Simulation summary

| Crystal | Space group | System | Method | Result | measured |
|---|---|---|---|---|---|
| trigonal BaMgHgSb2 | P3m1 | - | Boltzmann equation in r²SCAN+rVV10 | off-diagonal share of the lattice thermal conductivity at 300 K from r2SCAN Boltzmann transport 4.25 %; average relative linewidth ⟨Γ/ω⟩ at 300 K from the r2SCAN phonon Boltzmann equation 2.88 % | - |
| monoclinic BaW6Br3Cl11 | P2_1 | - | DFT (r2SCAN) | heat of formation -1.14 eV atom⁻¹ | - |
| tetragonal Li2Zr2Rh2TlBi | I-42d | - | DFT (r2SCAN) | heat of formation -0.57 eV atom⁻¹ | - |
| LiAg3 | I4/mmm | spin-orbit: if heavy | phonons alone in r²SCAN, at 300 K | intrinsic (phonon-limited) resistivity ρ_e-ph at T = 300 K (r²SCAN plus SOC correction, if any) 3.75 μΩ·cm; r2SCAN electron mean free path at 300 K, including any spin-orbit correction 27.9 nm | - |
| monoclinic Ca2TaNbO4F2 | Pm | temperature: 300 | DFT (r2SCAN) | lattice contribution to the thermal conductivity at 300 K, maximized over direction (Boltzmann equation, r2SCAN functional) 10.46 W m⁻¹ K⁻¹; Tr(κ_L)/3 of the isotopically pure material at 300 K (BTE, r2SCAN functional) 7.77 W m⁻¹ K⁻¹; 4ph scattering rate Γ_4ph normalised by the total rate for heat-carrying modes at 300 K (BTE with r2SCAN force constants) 6.7 %; phonon mean free path at 50% cumulative lattice thermal conductivity at 300 K (BTE, r2SCAN) 41.1 nm; lattice thermal conductivity along the a axis at 300 K from the Boltzmann transport equation with r2SCAN 10.33 W m⁻¹ K⁻¹; lattice contribution to the thermal conductivity along b at 300 K (Boltzmann transport, r2SCAN meta-GGA) 10.46 W m⁻¹ K⁻¹ | - |
| orthorhombic YWB4(1 1 0) slab | Pbam | - | r²SCAN+rVV10 | specific surface energy 2.97 J/m^2 | - |
| hexagonal Ti2NbCN2 | P6_3mc | - | DFT (r2SCAN) | heat of formation -1.47 eV atom⁻¹ | - |
| MoB2 | R-3m | - | DFT (PBEsol) | elastic shear modulus 203 GPa; E-modulus 502 GPa | MoB2 (phase not stated): Young's modulus 569 GPa |
| tetragonal Ti2Pt2AlSb | I-42d | - | DFT (PBEsol) | bulk modulus 151 GPa | - |
| Bi2O2Te | I4/mmm | (116) surface | DFT (r2SCAN) | specific surface energy 0.40 J/m^2 | - |
| cubic Cu3Ge5P6 | I-43m | - | DFT (r2SCAN) | magnetic moment 0.00 μB per atom | - |
| monoclinic Na4Ba3SrTi4Ta4O24 | Cm | - | DD-r²SCANH with spin-orbit coupling | calculated E_g 4.15 eV | - |